When BTa4Te8 (space group Pbam, No. 55) is calculated with r²SCAN+rVV10, the shear modulus is 29.0 GPa, the Young's modulus is 65.5 GPa, the Poisson ratio is 0.13, the density is 8.53 g/cm³, the hydrostatic bulk modulus is 25.0 GPa and the universal anisotropy index is 1.5.
When Al7NiY2 (space group I41md, No. 109) is calculated with DFT-r2SCAN, the shear modulus is 49.2 GPa, the Young's modulus is 125 GPa, the Poisson ratio is 0.27, the density is 3.79 g/cm³, the hydrostatic bulk modulus is 88.8 GPa and the universal anisotropy index is 0.26.
When TlPt2Se3 (space group P-3m1) is calculated with DFT-r2SCAN, the shear modulus is 18.7 GPa, the Young's modulus is 46.9 GPa, the Poisson ratio is 0.25, the density is 9.51 g/cm³, the hydrostatic bulk modulus is 22.6 GPa and the universal anisotropy index is 3.5.
We ran DFT-r2SCAN on LaMg2NiAl (space group P4/mmm) and found that its shear modulus is 44.5 GPa, its Young's modulus is 108 GPa, its Poisson ratio is 0.21, its density is 4.22 g/cm³, its hydrostatic bulk modulus is 62.1 GPa and its universal anisotropy index is 0.92.
When CaF6Zn2 (space group P-31m, No. 162) is calculated with DFT-r2SCAN, the shear modulus is 31.6 GPa, the Young's modulus is 84.3 GPa, the Poisson ratio is 0.33, the density is 4.06 g/cm³, the hydrostatic bulk modulus is 82.0 GPa and the universal anisotropy index is 0.95.
When Ni8Ti (space group I4/mmm, No. 139) is calculated with DFT-r2SCAN, the shear modulus is 101 GPa, the Young's modulus is 262 GPa, the Poisson ratio is 0.30, the density is 8.75 g/cm³, the hydrostatic bulk modulus is 214 GPa and the universal anisotropy index is 0.85.
When In2MgRh4Sc (space group P4/mmm, No. 123) is calculated with DFT-r2SCAN, the shear modulus is 79.0 GPa, the Young's modulus is 203 GPa, the Poisson ratio is 0.29, the density is 9.25 g/cm³, the hydrostatic bulk modulus is 159 GPa and the universal anisotropy index is 0.10.
When TiPt6In (space group P4/mmm) is calculated with DFT-r2SCAN, the shear modulus is 86.1 GPa, the Young's modulus is 230 GPa, the Poisson ratio is 0.34, the density is 17.7 g/cm³, the hydrostatic bulk modulus is 234 GPa and the universal anisotropy index is 0.27.
We ran DFT-r2SCAN on Sr3Al3Si2 (space group Cmcm) and found that its shear modulus is 34.4 GPa, its Young's modulus is 82.9 GPa, its Poisson ratio is 0.21, its density is 3.10 g/cm³, its hydrostatic bulk modulus is 46.7 GPa and its universal anisotropy index is 0.16.
We ran DFT-r2SCAN on Al9Ru5Y2 (space group I4/mmm, No. 139) and found that its shear modulus is 97.8 GPa, its Young's modulus is 241 GPa, its Poisson ratio is 0.23, its density is 6.11 g/cm³, its hydrostatic bulk modulus is 149 GPa and its universal anisotropy index is 0.07.
When PdSb2Sc6 (space group P-62m, No. 189) is calculated with DFT-r2SCAN, the shear modulus is 43.5 GPa, the Young's modulus is 110 GPa, the Poisson ratio is 0.27, the density is 5.06 g/cm³, the hydrostatic bulk modulus is 78.2 GPa and the universal anisotropy index is 0.26.
We ran r²SCAN+rVV10 on BiInMg (space group F-43m, No. 216) and found that its shear modulus is 10.4 GPa, its Young's modulus is 28.8 GPa, its Poisson ratio is 0.38, its density is 6.68 g/cm³, its hydrostatic bulk modulus is 40.9 GPa and its universal anisotropy index is 4.0.
When KSi2BO6 (space group P212121) is calculated with DFT-r2SCAN, the shear modulus is 52.4 GPa, the Young's modulus is 122 GPa, the Poisson ratio is 0.17, the density is 2.74 g/cm³, the hydrostatic bulk modulus is 61.0 GPa and the universal anisotropy index is 0.15.
We ran DFT-r2SCAN on FePt3 (space group Cmmm) and found that its shear modulus is 91.7 GPa, its Young's modulus is 245 GPa, its Poisson ratio is 0.33, its density is 18.1 g/cm³, its hydrostatic bulk modulus is 244 GPa and its universal anisotropy index is 0.41. When FePt3 (isoferroplatinum, Pm-3m) is measured, the density is 18.42 g/cm³ (calculated from X-ray cell).
When Bi4CaPd3Sr2 (space group P-4m2, No. 115) is calculated with r²SCAN+rVV10, the shear modulus is 17.2 GPa, the Young's modulus is 47.2 GPa, the Poisson ratio is 0.37, the density is 8.39 g/cm³, the hydrostatic bulk modulus is 59.8 GPa and the universal anisotropy index is 0.18.
We ran r²SCAN+rVV10 on silicon phosphide (space group R-3m, No. 166) and found that its shear modulus is 33.0 GPa, its Young's modulus is 78.8 GPa, its Poisson ratio is 0.19, its density is 2.39 g/cm³, its hydrostatic bulk modulus is 29.8 GPa and its universal anisotropy index is 5.4. Experimentally, SiP (Cmc21) has a density of 2.4 g/cm³ (powder).